tetragonal Ga₂AsBi (space group I4̄2d) by r²SCAN → E_form -0.21 eV per atom
W2MoS4Te2 (space group Cm) by optB88-vdW (remark: doubtful: it includes the strain energy of another functional's geometry) → E_form -0.68 eV per atom